clean Si(001)-2×1, reaction SiHCl3(g) → SiCl3* + H* (dissociative adsorption) at the two atoms of one dimer (bare Ge and bare Ge), 2.36 nm² cell | RPBE//r²SCAN+rVV10 (remark: not checked against measurements) | pre-reaction adsorption energy, negative when bound: 0.20 eV | energy of reaction, from isolated reactants to product: -0.85 eV
α-cristobalite SiO2(101) with 4.9 single silanols per nm², reaction Hf-O-H* + LaCp3 → Hf-O-La(C5H5)2* + CpH (next cycle's ligand exchange; following O-H* + HfCl4 → O-HfCl3* + HCl and then O-HfCl3* + H2O → O-HfCl2(OH)* + HCl and then O-HfCl2(OH)* + H2O → O-HfCl(OH)2* + HCl and then O-HfCl(OH)2* + H2O → O-Hf(OH)3* + HCl; the grafted Hf is bonded to one O and one OH of the surface), 1.63 nm² cell | rev-vdW-DF2//r²SCAN+rVV10 (remark: not checked against measurements) | pre-reaction adsorption energy, negative when bound: -1.29 eV | reaction energy ΔE, separated reactants → separated products: -0.28 eV | reaction energy for the lowest-energy site found, between separated reactants and separated products: -0.67 eV | reaction energy to the adsorbed product state, referenced to the separated reactants, before desorption: -1.24 eV | desorption energy of the volatile product: 0.96 eV